Simulation summary

compound	space group	system	method	remark	result
Se3W	P6/mmm, No. 191	-	r2SCAN+rVV10	-	N(E) within ~0.4 eV of E_F 0.660 states/eV per atom
BaSrHfTiO6	Pmm2	-	MACE-MPA-0 (machine-learned potential)	-	enthalpy of formation -3.39 eV atom⁻¹
ordered In0.75Ga0.25H3	R-3m, No. 166	-	LDA	-	elastic stiffness coefficient c44 21.26 GPa; Hill-averaged Poisson ratio 0.181; v_L (polycrystal) 4.558 km s⁻¹; polycrystalline shear wave velocity 2.844 km s⁻¹; Θ_D (elastic) 376.3 K
NbP	F-43m, No. 216	-	WC	-	N(E) within ~0.2 eV of E_F 1.107 states/eV per atom; mean Fermi velocity ⟨v_F⟩ 2.874 10⁵ m/s
HfO8VZr2	Amm2, No. 38	-	HSE06	-	largest local magnetic moment (spin contribution) 1.019 μ_B
SSe5TiZr2	Cm, No. 8	P = 2 GPa	r2SCAN+D3(BJ)	doubtful: the gap is so narrow that the bands may be crossed or inverted	computed smallest valence-to-conduction band gap at the same k-point 0.340 eV
CoCr2O4	F-43m, No. 216	biaxial ε_∥ = -0.75%, (111) plane	GGA-PBE	-	largest local magnetic moment (spin contribution) 2.818 μ_B; energy relative to the unstrained structure 1.317 meV per atom; mean biaxial stress (tension positive) -2.409 GPa
Al3AsSb2	I-4m2, No. 119	-	WC	without LO-TO splitting	highest-frequency Γ mode without LO–TO splitting 350 1/cm
Bi3SbSe6	-	2D form, uniaxially strained in-plane by -1%, normal to a shortest lattice vector	GGA-PBEsol	-	a-axis lattice constant 4.095 Å; b-axis lattice constant 7.009 Å; nearest-neighbor distance averaged over all atoms 2.843 Å; geometric thickness (center to center of the outermost atoms) 6.994 Å; minimum distance from Se to its nearest neighbors 2.728 Å; first-shell Se bond distance (max.) 3.070 Å
AlAsGaP	Pmm2, No. 25	uniaxial strain ε = -1.6% along [010]	rSCAN	-	hole effective mass (harmonic mean over directions) 0.245 mₑ; energy relative to the unstrained structure 2.354 meV per atom; axial stress under uniaxial loading (tensile positive) -2.187 GPa
Sn3Ge4Si3	Cm	+3% biaxial strain in the (11-20) plane, other dimensions held	r²SCAN	-	nearest-neighbor distance averaged over all atoms 2.536 Å; minimum distance from Sn to its nearest neighbors 2.624 Å; first-shell Sn bond distance (max.) 2.729 Å
InGa2Sb3	I-4m2	-1.2% biaxial strain in the (100) plane	PET-OMAD-S+D3(BJ) (machine-learned potential)	-	volume 28.9 Å3/atom